At the r2SCAN shifted to the HSE06 gap level, Ba2VN3 (Cmce) shows a refractive index along the a axis at 589 nm of 2.77, a RI at 589 nm (along b) of 2.77 and a RI at 589 nm (along c) of 2.82.

According to r2SCAN+rVV10 shifted to the HSE06 gap, C28H34CuN4O6 (P-1, #2) has a principal refractive index at 589 nm (14° from b) of 1.60, a refractive index for 589 nm light polarised at an angle of 45° to the a-axis of 1.68 and a refractive index n for 589 nm light polarised at 39° to the c axis of 1.79.

At the r2SCAN+rVV10 shifted to the HSE06 gap level, C10H10N2O2S (Cc) shows a refractive index for 589 nm light polarised at an angle of 28° to the a-axis of 1.74, a RI at 589 nm (along b) of 1.78 and a refractive index n for 589 nm light polarised at 52° to the c axis of 1.96.

At the r2SCAN shifted to the HSE06 gap level, Dy3GaO6 (Cmc21) shows a refractive index along the a axis at 589 nm of 1.94, a RI at 589 nm (along b) of 1.93 and a RI at 589 nm (along c) of 1.96.

At the r2SCAN shifted to the HSE06 gap level, ScPuO5 (C2/c, #15) shows a RI at 589 nm (along c) of 2.30, a n(589 nm) for E ⊥ bc of 2.53 and a RI at 589 nm (along b) of 2.64.

At the r2SCAN+U+rVV10 shifted to the HSE06 gap level, NiVBr6 (P-31m, #162) shows an ordinary refractive index at 589 nm of 1.82 and a RI at 589 nm (along c) of 0.57.

According to r2SCAN shifted to the HSE06 gap, chantalite (CaAl2SiO4(OH)4) has an ordinary refractive index at 589 nm of 1.65 and a RI at 589 nm (along c) of 1.62.

According to r2SCAN+rVV10 shifted to the HSE06 gap, Ca5Sb2As2 (Cmce) has a refractive index along the a axis at 589 nm of 3.56, a RI at 589 nm (along b) of 3.63 and a RI at 589 nm (along c) of 3.78.

According to r2SCAN+rVV10 shifted to the HSE06 gap, K3Sc3HfSe8 (R-3m, #166) has an ordinary refractive index at 589 nm of 2.89 and a RI at 589 nm (along c) of 2.45.

According to r2SCAN shifted to the HSE06 gap, NaCu3F7 (C2/c, #15) has a refractive index for 589 nm light polarised at an angle of 53° to the a-axis of 1.52, a RI at 589 nm (along b) of 1.54 and a refractive index n for 589 nm light polarised at 22° to the c axis of 1.61.

At the r2SCAN+rVV10 shifted to the HSE06 gap level, K2NpS4 (I4/mmm) shows an ordinary refractive index at 589 nm of 1.75 and a RI at 589 nm (along c) of 2.65.

According to r2SCAN shifted to the HSE06 gap, Cd2P3Cl (C2/c, #15) has a refractive index along the a axis at 589 nm of 2.93, a RI at 589 nm (along b) of 2.94 and a refractive index along c* at a wavelength of 589 nm of 3.19.